DFT results

According to r2SCAN with HSE06 band edges, interstitial Pt in wurtzite AlN (P63mc) (with the pure elements as reservoirs) (remark: a lower state may be missing; not checked against measurements) has a defect formation energy at mid-gap of 7.73 eV and a q minimizing the formation energy E_f(q) at EF = Eg/2 above the VBM of 0.00 e. According to HSE06 hybrid DFT, Rh on Zr's site in ZrO2 (Pca21) (with the pure elements as reservoirs) (remark: a hybrid suits this metal reservoir poorly; not checked against measurements) has a defect formation energy at mid-gap of 8.90 eV, a q minimizing the formation energy E_f(q) at EF = Eg/2 above the VBM of -1 e, a ΔEf(q = +2) with the Fermi energy at the VBM of 8.12 eV, a ΔEf(q = +1) with the Fermi energy at the VBM of 8.57 eV, a ΔEf(q = 0) with the Fermi energy at the VBM of 9.76 eV and a ΔEf(q = -1) with the Fermi energy at the VBM of 11.67 eV.